Q: What does r²SCAN+rVV10 give for the reaction Al-N + NH3 → Al-NH2 + H-N of one molecule with one Al-N bond in amorphous AlN (at one 1.9 Å bond picked as typical, with the attacked Al bonded to 4 N, and the leaving N to 4 Al at angles of 112°, 116° and 121° to the bond, in the product) (remark: a learned potential made the glass; other bonds change too; the attacked bond doesn't fully break)?
A: The distance from the attacked Al to the leaving N is 2.12 Å, the distance from the attacked Al to the molecule's N is 1.87 Å, the distance from the molecule's N to the transferred H is 3.38 Å and the distance from the leaving N to the transferred H is 1.02 Å.